At the PBEsol on r2SCAN geometries level, interstitial Na in amorphous Ta$_2$N (initial guess: largest voids, structure relaxed, mean across sites) (remark: the same calculation in r2SCAN missed its lab check; a learned potential made the glass; the glass settled further at some sites; a lower path may be missing; an estimate, as the glass settled further at some sites; single hops understate the barrier to diffusion) shows a transition-state solution energy for the easiest hop, relative to bulk sodium of 4.23 eV.
According to r²SCAN, an extra Ti atom in amorphous W2C (relaxed from the largest voids, mean over sites) (remark: this method missed its lab check; a learned potential made the glass; the glass settled further at some sites; other atoms move most in some hops; an estimate, as the glass settled further at some sites; some hops end in hardly any well; single hops understate the barrier to diffusion) has a transition-state solution energy for the easiest hop, relative to bulk titanium of 2.43 eV.
According to PBEsol on r2SCAN geometries, interstitial Pd in amorphous Ru$_{80}$P$_{20}$ (initial guess: largest voids, structure relaxed, mean across sites) (remark: not checked against measurements; a learned potential made the glass; some hops don't start from their lowest state) has a transition-state solution energy for the easiest hop, relative to bulk palladium of 2.04 eV.
According to RPBE on r2SCAN geometries, interstitial Bi in amorphous W$_{39}$Si$_{23}$N$_{38}$ (initial guess: largest voids, structure relaxed, mean across sites) (remark: the same calculation in r2SCAN missed its lab check; a learned potential made the glass; an estimate, as the glass settled further at some sites; the glass settled further at some sites; single hops understate the barrier to diffusion) has a transition-state solution energy for the easiest hop, relative to bulk bismuth of 3.88 eV.
At the r²SCAN level, interstitial P in amorphous Cu$_{50}$Ta$_{50}$ (initial guess: largest voids, structure relaxed, mean across sites) (remark: not checked against measurements; a learned potential made the glass; some hops end in hardly any well; other atoms move most in some hops) shows a transition-state solution energy for the easiest hop, relative to bulk phosphorus of -0.48 eV.
According to RPBE on r2SCAN geometries, interstitial Sn in amorphous Ni$_{60}$Nb$_{40}$ (initial guess: largest voids, structure relaxed, mean across sites) (remark: not checked against measurements; a learned potential made the glass; other atoms move most in some hops) has a transition-state solution energy for the easiest hop, relative to bulk tin of 1.87 eV.
At the RPBE on r2SCAN geometries level, an extra In atom in amorphous Ru72B28 (relaxed from the largest voids, mean over sites) (remark: not checked against measurements; a learned potential made the glass; other atoms move most in some hops) shows a transition-state solution energy for the easiest hop, relative to bulk indium of 3.66 eV.